rhombohedral CeThO4 in R-3m, no. 166, temperature: 300 | DFT (PBEsol) | proportion of heat-carrying phonon scattering caused by 4-phonon interactions at room temperature (Peierls-Boltzmann equation, DFT-PBEsol) 3 % | Λ50 (PBEsol phonon BTE, 300 K) 24.5 nm
CsCuTeO3 in P21/m, temperature: 300 | DFT (PBEsol) | proportion of heat-carrying phonon scattering caused by 4-phonon interactions at room temperature (Peierls-Boltzmann equation, DFT-PBEsol) 33 % | Λ50 (PBEsol phonon BTE, 300 K) 2.1 nm
2H-LiTaS2 in P63/mmc, temperature: 300 | DFT (PBEsol) | proportion of heat-carrying phonon scattering caused by 4-phonon interactions at room temperature (Peierls-Boltzmann equation, DFT-PBEsol) 7 % | Λ50 (PBEsol phonon BTE, 300 K) 57.8 nm